Simulation summary

RPA+rSE@PBEsol//r2SCAN+rVV10 gives NH$_{3}$ adsorbed on monolayer MoS$_{2}$ (freestanding) (coverage 0.72 × 10¹⁴ cm⁻², molecular state) (remark: not checked against measurements; probably bound too strongly, as single excitations are large) an E$_{slab}$+ads − E$_{slab}$ − E$_{ads}$,free of -0.18 eV.